According to phonons alone in r²SCAN, at 300 K, Ti3TcRh2 intermetallic [P-3m1, no. 164] (spin-orbit: if heavy) has an electron-phonon resistivity ρ_e-ph at T = 300 K of 25.74 micro-ohm cm and an electron mean free path λ at 300 K (r2SCAN, with any SOC correction) of 6.6 nm.
At the phonons alone in r²SCAN, at 300 K level, Ti6ON2 [Pnnm, no. 58] (spin-orbit: if heavy) shows an electron-phonon resistivity ρ_e-ph at T = 300 K of 31.46 micro-ohm cm and an electron mean free path λ at 300 K (r2SCAN, with any SOC correction) of 6.6 nm.
According to phonons alone in r²SCAN, at 300 K, CaLaZn10 intermetallic [P6/mmm, no. 191] (spin-orbit: if heavy) has an electron-phonon resistivity ρ_e-ph at T = 300 K of 19.07 micro-ohm cm and an electron mean free path λ at 300 K (r2SCAN, with any SOC correction) of 8.5 nm.
According to the Boltzmann equation for a metal (on r²SCAN's electron-phonon coupling, with PBEsol's spin-orbit correction), TaGe [Pnma] (spin-orbit: if heavy) has an electron-phonon resistivity ρ_e-ph at T = 300 K of 139.98 micro-ohm cm, an electrical resistivity due to phonon scattering at 300 K in the direction of highest conductivity (r²SCAN plus any spin-orbit coupling correction) of 128.22 micro-ohm cm, a r2SCAN electrical resistivity anisotropy ratio (max/min, including any SOC correction) of 1.26, an electron mean free path λ at 300 K (r2SCAN, with any SOC correction) of 1.2 nm, a τ_Drude (300 K, r2SCAN, SOC-corrected where applicable) of 2.7 fs and a ρ(300 K) for 8 nm × 8 nm wire (r2SCAN, SOC-corrected where applicable) of 142.6 micro-ohm cm.
At the phonons alone in PBEsol, with the spins held in order, at 300 K level, Fe2CoAl intermetallic [P4/nmm, no. 129] shows an electron-phonon resistivity ρ_e-ph at T = 300 K of 10.49 micro-ohm cm and an electronic mean free path ℓ (300 K, phonon scattering only) of 18.4 nm.
According to phonons alone in r²SCAN, at 300 K, Ti8Al intermetallic [Cmcm, no. 63] (spin-orbit: if heavy) has an electron-phonon resistivity ρ_e-ph at T = 300 K of 117.58 micro-ohm cm and an electron mean free path λ at 300 K (r2SCAN, with any SOC correction) of 2.0 nm.
According to phonons alone in r²SCAN, at 300 K, Zr4NbC5 (zirconium niobium carbide) [C2/m, no. 12] (spin-orbit: if heavy) has an electron-phonon resistivity ρ_e-ph at T = 300 K of 22.40 micro-ohm cm and an electron mean free path λ at 300 K (r2SCAN, with any SOC correction) of 8.6 nm.
At the phonons alone in r²SCAN, at 300 K level, Sc5SiSe5 [Cm] (spin-orbit: if heavy) shows an electron-phonon resistivity ρ_e-ph at T = 300 K of 29.61 micro-ohm cm and an electron mean free path λ at 300 K (r2SCAN, with any SOC correction) of 11.2 nm.
At the phonons alone in PBEsol, with the spins held in order, at 300 K level, FeCo2 intermetallic [I4/mmm, no. 139] shows an electron-phonon resistivity ρ_e-ph at T = 300 K of 2.54 micro-ohm cm and an electronic mean free path ℓ (300 K, phonon scattering only) of 55.2 nm.
At the phonons alone in r²SCAN, at 300 K level, DyNi2Ga intermetallic [Pna21, no. 33] (spin-orbit: if heavy) shows an electron-phonon resistivity ρ_e-ph at T = 300 K of 101.35 micro-ohm cm and an electron mean free path λ at 300 K (r2SCAN, with any SOC correction) of 2.5 nm.
At the the Boltzmann equation for a metal (on r²SCAN's electron-phonon coupling, with PBEsol's spin-orbit correction) level, Ta2W5 [I4/mmm] (spin-orbit: if heavy) shows an electron-phonon resistivity ρ_e-ph at T = 300 K of 4.29 micro-ohm cm, an electrical resistivity due to phonon scattering at 300 K in the direction of highest conductivity (r²SCAN plus any spin-orbit coupling correction) of 3.97 micro-ohm cm, a r2SCAN electrical resistivity anisotropy ratio (max/min, including any SOC correction) of 1.28, an electron mean free path λ at 300 K (r2SCAN, with any SOC correction) of 28.6 nm, a τ_Drude (300 K, r2SCAN, SOC-corrected where applicable) of 29.8 fs and a ρ(300 K) for 8 nm × 8 nm wire (r2SCAN, SOC-corrected where applicable) of 19.6 micro-ohm cm.
At the phonons alone in r²SCAN, at 300 K level, BaZn3Al2 intermetallic [P6/mmm, no. 191] (spin-orbit: if heavy) shows an electron-phonon resistivity ρ_e-ph at T = 300 K of 22.10 micro-ohm cm and an electron mean free path λ at 300 K (r2SCAN, with any SOC correction) of 9.1 nm.
According to phonons alone in r²SCAN, at 300 K, ScMoB4 (scandium molybdenum boride) [Pmma, no. 51] (spin-orbit: if heavy) has an electron-phonon resistivity ρ_e-ph at T = 300 K of 19.73 micro-ohm cm and an electron mean free path λ at 300 K (r2SCAN, with any SOC correction) of 8.3 nm.
According to phonons alone in r²SCAN, at 300 K, Sc3Zr2N4 (scandium zirconium nitride) [C2/m, no. 12] (spin-orbit: if heavy) has an electron-phonon resistivity ρ_e-ph at T = 300 K of 23.26 micro-ohm cm and an electron mean free path λ at 300 K (r2SCAN, with any SOC correction) of 7.8 nm.
According to phonons alone in r²SCAN, at 300 K, ZrNi2Zn3 intermetallic [Imm2, no. 44] (spin-orbit: if heavy) has an electron-phonon resistivity ρ_e-ph at T = 300 K of 31.81 micro-ohm cm and an electron mean free path λ at 300 K (r2SCAN, with any SOC correction) of 11.2 nm.
According to the Boltzmann equation for a metal (on r²SCAN's electron-phonon coupling, with PBEsol's spin-orbit correction), YHf3N4 (yttrium hafnium nitride) [Cmmm, no. 65] (spin-orbit: if heavy) has an electron-phonon resistivity ρ_e-ph at T = 300 K of 16.77 micro-ohm cm, an electrical resistivity due to phonon scattering at 300 K in the direction of highest conductivity (r²SCAN plus any spin-orbit coupling correction) of 16.28 micro-ohm cm, a r2SCAN electrical resistivity anisotropy ratio (max/min, including any SOC correction) of 1.09, an electron mean free path λ at 300 K (r2SCAN, with any SOC correction) of 5.8 nm, a τ_Drude (300 K, r2SCAN, SOC-corrected where applicable) of 5.6 fs and a ρ(300 K) for 8 nm × 8 nm wire (r2SCAN, SOC-corrected where applicable) of 24.5 micro-ohm cm.